According to r2SCAN meta-GGA, a Sc3ReO(001) slab in No. 12 has a surface energy of 1.31 J/m^2.
At the r2SCAN meta-GGA level, an AgMg2InTe4(110) slab in No. 121 shows a surface energy of 0.33 J/m^2.
According to r²SCAN+rVV10, a (101) slab of hafnium diantimonide (HfSb2) in No. 129 has a surface energy of 0.89 J/m^2.
At the r2SCAN meta-GGA level, a KHg(OCN)3(110) slab in No. 62 (remark: perhaps lowered by a distortion) shows a surface energy of 0.15 J/m^2.
At the r2SCAN meta-GGA level, an Y4ZnS2(012) slab in No. 63 shows a surface energy of 1.06 J/m^2.
According to r2SCAN meta-GGA, a BaBi2O4(100) slab in No. 12 has a surface energy of 0.06 J/m^2.
At the r²SCAN+rVV10 level, the (0001) surface of Sr2PCl in R-3m (remark: may be polar) shows a surface energy of 0.86 J/m^2.
According to r2SCAN meta-GGA, a LaIrIn2(130) slab in No. 63 has a surface energy of 0.90 J/m^2.
According to r2SCAN meta-GGA, a chalcopyrite BeSnP2(213) slab (remark: may be polar) has a surface energy of 1.09 J/m^2.
According to r²SCAN+rVV10, the (301) surface of PbIn2S4 in Pnma has a surface energy of 0.63 J/m^2.
According to r2SCAN meta-GGA, a Ca2Y2Al4O11(201) slab in No. 8 has a surface energy of 1.33 J/m^2.
According to r2SCAN meta-GGA, a CaPdZn(201) slab in No. 62 has a surface energy of 0.96 J/m^2.